Computed values

ZrSi2 (Cmcm) by DFT-PBE → DOS near EF (about ±0.2 eV) 0.231 states/eV per atom
monoclinic NbTi3Si3Ge (Pm) by r2SCAN+SOC → DOS near EF (about ±0.2 eV) 0.530 states/eV per atom
tetragonal BaHfSb2 (I4/mmm) by DFT-PBE → DOS near EF (about ±0.2 eV) 0.754 states/eV per atom
SnPtTe4 (P2/m), +2.4% uniaxial strain along [010] by LAK → DOS near EF (about ±0.2 eV) 0.318 states/eV per atom